Simulation summary

* wurtzite ZnO in P63mc, lattices: solute 202 host 292, kelvin: 1200: lattice Monte Carlo Mg-compound content x_sat of the saturated host phase 37.3 %, host content of the coexisting rock-salt phase 6.3 %, non-configurational free energy of dissolution of one isolated formula unit 75 meV